First-principles data

compound & symmetry & method & result \\
\hline
Sc4CSeS2 & P-1 & PET-OMAD-S (machine-learned potential) & Voigt–Reuss–Hill shear modulus 72.84 GPa; polycrystalline Young's modulus (Hill) 178.8 GPa; max. Γ phonon freq. (computed cell) 479.8 cm^-1; total-energy difference E − E(ordered Cmmm) 28.57 meV/atom; Poisson's ratio νH in the Hill approximation 0.228; longitudinal wave speed cL in a polycrystal 7.012 km s⁻¹ \\
BePbN2 & I-42d & PBEsol & Voigt–Reuss–Hill shear modulus 81.41 GPa; polycrystalline Young's modulus (Hill) 205.6 GPa; stiffness matrix element C11 216.7 GPa; stiffness matrix element C12 115.2 GPa; stiffness matrix element C13 106.8 GPa \\